Dion–Jacobson layered perovskite Nb$_2$LaCsO$_7$, (001) surface plane by r2SCAN+rVV10 -> valence band maximum below the vacuum level 4.1 eV
Nb$_2$BaRb$_2$O$_7$ (Fmm2, no. 42), (100) surface plane by DFT (r2SCAN) -> valence band maximum below the vacuum level 3.7 eV
Bi$_3$YS$_6$ (P2$_1$/m, no. 11), (10$\bar{1}$) surface plane by r2SCAN+rVV10 -> valence band maximum below the vacuum level 4.8 eV
SnAsN$_3$ (P2$_1$, no. 4), (100) surface plane by DFT (r2SCAN) -> valence band maximum below the vacuum level 4.4 eV
TaBO4 (I41/amd), (101) surface by DFT (r2SCAN) -> valence band maximum below the vacuum level 7.5 eV
NaZn2GaTe4 (I-42m), (102) surface by r2SCAN+rVV10 -> valence band maximum below the vacuum level 5.4 eV
BiOS (I4/mmm, no. 139), (101) surface plane by r2SCAN+rVV10 -> valence band maximum below the vacuum level 4.5 eV
SiP$_2$O$_7$ (silicon diphosphate) (P6$_3$/m, no. 176), (10$\bar{1}$0) surface plane by DFT (r2SCAN) -> valence band maximum below the vacuum level 9.5 eV
NbCo$_3$Li$_2$O$_8$ (P6$_3$mc, no. 186), (10$\bar{1}$0) surface plane, no spin by r2SCAN+U -> valence band maximum below the vacuum level 5.3 eV
LiVP2O7 (P21), (100) surface by r2SCAN+rVV10 -> valence band maximum below the vacuum level 5.9 eV
MgGa$_2$S$_4$ (magnesium gallium sulfide) (P$\bar{3}$m1, no. 164), (0001) surface plane by r2SCAN+rVV10 -> valence band maximum below the vacuum level 5.8 eV
Mg4HgS5 (C2/m), (113) surface by r2SCAN+rVV10 -> valence band maximum below the vacuum level 5.8 eV
Mg$_2$BO$_3$F (Pnma, no. 62), (210) surface plane by DFT (r2SCAN) -> valence band maximum below the vacuum level 6.2 eV
SbAs3Te6 (P21/m), (10-2) surface by r2SCAN+rVV10 -> valence band maximum below the vacuum level 4.8 eV
Cu$_2$CaO$_2$ (I4$_1$/amd, no. 141), (100) surface plane by DFT (r2SCAN) -> valence band maximum below the vacuum level 4.0 eV
Sc$_2$OI$_3$ (C2/m, no. 12), (100) surface plane by r2SCAN+rVV10 -> valence band maximum below the vacuum level 4.5 eV